At the r²SCAN level, tetragonal YNiB$_{4}$ (yttrium nickel boride) (I4/mmm, no. 139) shows an Y phonon band center of 160 cm⁻¹, a Ni phonon band center of 241 cm⁻¹ and a B phonon band center of 628 cm⁻¹.
According to HSE06 + SOC, electrons in MgMoO4 (C2/c) has a thermopower S with 1e+18 carriers/cm³ at 900 K of -745 uV/K, a thermopower S with 1e+19 carriers/cm³ at 900 K of -547 uV/K, a thermopower S with 1e+20 carriers/cm³ at 900 K of -349 uV/K and a thermopower S with 1e+21 carriers/cm³ at 900 K of -160 uV/K.
According to PBEsol + SOC, NaBi (P4/mmm) has an intrinsic resistivity at 300 K of 22.0 μΩ-cm.
According to r2SCAN+U, monoclinic ZnNiF$_{5}$ (zinc nickel fluoride) (C2/c, no. 15) has a high-frequency edge of the phonon DOS of 673 cm⁻¹, a highest long-wavelength LO phonon frequency ω$_{LO}$ of 672 cm⁻¹, a ⟨ω$_{ph}$⟩ of 287 cm⁻¹, a Θ$_{D}$ from the first moment of the phonon DOS of 550 K, a largest phonon band gap of 16 cm⁻¹ and a vibrational zero-point energy of 53.3 meV atom⁻¹.
At the HSE06 level, orthorhombic La$_{2}$BiCuS$_{5}$ (lanthanum bismuth copper sulfide) (Pnma, no. 62) shows an ε$_{inf}$ of 8.51, a refractive index n of 2.92, a refractive index anisotropy (Δn) of 0.119, a normal-incidence reflectance below the band gap of 0.240 and a high-frequency polarizability α$_{∞}$ of 35.1 Å³ per formula unit.
At the r2SCAN + SOC level, orthorhombic strontium zirconium selenide (SrZrSe$_{3}$) (Pnma, no. 62) (remark: The undoped crystal's own electrons and holes change the coefficient by 10 μV/K or more up to 10¹⁸ per cm³ at 600 K and up to 10¹⁹ at 900 K, and the second set's often at heavier doping and lower temperature too. Those values hang on the gap, and on giving electrons and holes the same relaxation time. r2SCAN usually makes a gap too narrow. HSE06 gives these bands a gap of 0.69 eV) shows an intrinsic electron or hole concentration at 300 K of 8.6e+15 per cm³, an intrinsic electron or hole concentration at 600 K of 9.7e+17 per cm³ and an intrinsic electron or hole concentration at 900 K of 6.6e+18 per cm³.
According to r²SCAN, monoclinic Sr-Rh-Zn compound Sr$_{2}$Rh$_{2}$Zn$_{3}$ (C2/m, no. 12) has a temperature coefficient of resistance (TCR) at 300 K of 0.35 % per K, an electrical resistivity at 77 K of 5.1 μΩ-cm, a 8 nm wire resistivity at 300 K along the best of three axes of 30 μΩ-cm, a current-weighted carrier mean free path ℓ (300 K) of 7.5 nm, a Drude lifetime τ$_{D}$ at T = 300 K of 13 fs and an electronic heat conductivity λ$_{e}$ at 300 K by the Wiedemann–Franz–Lorenz law of 28 W/mK.
According to r²SCAN, Be2Sn2AsP3 (C2) (at 300 K) has a κ$_{L}$ along a in a single 100 nm grain of 7.5 W/mK, a lattice contribution to the thermal conductivity along b within one grain of size 100 nm of 7.8 W/mK and an intragranular κ$_{lat}$ along the c axis (grain size 100 nm) of 7.9 W/mK.